Calculated properties

We ran r2SCAN meta-GGA on the (0001) surface of HfNb3Al2C2 (P63/mmc) and found that its surface energy is 2.31 J/m2.

We ran r2SCAN meta-GGA on the (3 1 1) facet of MnSc₂S₄ (Fd-3m, no. 227) and found that its surface energy is 0.79 J/m2.

When ZnAl₂GeN₄ (Pmn2₁, no. 31) is calculated with an optimally tuned hybrid (PBE-based, with a spin-orbit correction), the computed excess of the least direct gap over the band gap, by the optimally tuned hybrid is 0.00 eV.

We ran HSE06 hybrid DFT on cesium tetrabromomercurate (Pnma, no. 62) and found that its computed least direct gap is 3.58 eV and its computed band gap with spin-orbit coupling is 3.49 eV.